La2OSe2 [Ibam], antimony-on-selenium substitution (Sb_Se), 1-in-12 replacement | GGA-PBEsol | lattice parameter a: 6.531 Å | b-axis length: 12.16 Å | c-axis length: 6.010 Å | ⟨dNN⟩ (dopant site, 7-fold coordination): 3.244 Å | relative change in volume per atom: 1.493 %
LaZrTe3 [C2/m], hafnium-on-zirconium substitution (Hf_Zr), 1-in-6 replacement | r²SCAN | lattice parameter a: 15.82 Å | b-axis length: 4.180 Å | c-axis length: 11.68 Å | ⟨dNN⟩ (dopant site, 6-fold coordination): 2.906 Å | relative change in volume per atom: -0.171 %
Ba2Au2SnAs [P-6m2] | r²SCAN | lattice parameter a: 4.640 Å | c-axis length: 9.619 Å
ScIn2GaN4 [Cm], cadmium-on-scandium substitution (Cd_Sc), 1-in-4 replacement | r²SCAN | lattice parameter a: 10.62 Å | b-axis length: 3.209 Å | c-axis length: 5.557 Å | ⟨dNN⟩ (dopant site, 6-fold coordination): 2.379 Å | relative change in volume per atom: 0.982 %
Ca3Sc3ZnS8 [R-3m] | r²SCAN | lattice parameter a: 7.531 Å | c-axis length: 19.18 Å
Ni5B3 [Fmmm], platinum-on-nickel substitution (Pt_Ni) (4-fold site), 1-in-20 replacement | r²SCAN | lattice parameter a: 7.373 Å | b-axis length: 7.388 Å | c-axis length: 10.17 Å | ⟨dNN⟩ (dopant site, 4-fold coordination): 2.157 Å | relative change in volume per atom: 2.647 %
Ti12AgIn3 [P4/mmm] | r²SCAN | lattice parameter a: 4.134 Å | c-axis length: 16.54 Å
Rh3P2 [C2] | GGA-PBEsol | lattice parameter a: 9.370 Å | b-axis length: 12.45 Å | c-axis length: 7.389 Å
Al5As4Sb [C2/m] | GGA-PBEsol | lattice parameter a: 6.486 Å | b-axis length: 3.722 Å | c-axis length: 15.98 Å | density: 4.830 g/cc | mean nearest-neighbour distance: 2.620 Å | mean As–neighbor distance (6 nearest neighbors): 2.623 Å
ZnInGa [P-1] | GGA-PBEsol | lattice parameter a: 3.999 Å | b-axis length: 5.233 Å | c-axis length: 6.345 Å | density: 7.165 g/cc | mean nearest-neighbour distance: 2.646 Å | mean Ga–neighbor distance (4 nearest neighbors): 2.672 Å
SrHfPt [P4/nmm], zirconium-on-hafnium substitution (Zr_Hf), 1-in-8 replacement | r²SCAN | lattice parameter a: 4.701 Å | c-axis length: 7.384 Å | ⟨dNN⟩ (dopant site, 4-fold coordination): 2.698 Å | relative change in volume per atom: 0.184 %
In2S (indium(I) sulfide) [P31m] | r²SCAN | lattice parameter a: 6.696 Å | c-axis length: 5.940 Å | density: 5.652 g/cc | mean nearest-neighbour distance: 2.748 Å | minimum distance between any two atoms: 2.691 Å [experiment: In2S (phase not stated): density 5.87 g/cm³]